Calculated properties

formula & symmetry & functional & shear elastic modulus [GPa] & E-modulus [GPa] \\
\hline
ordered Ga0.5Al0.5Te & #186 & r²SCAN+rVV10 & 16 & 40 \\
Ta3VP4 & #25 & DFT (PBEsol) & 126 & 315 \\
YNb2O6 & #26 & DFT (r2SCAN) & 62 & 163 \\
Fe5SiN6 & #5 & DFT (r2SCAN) & 73 & 192 \\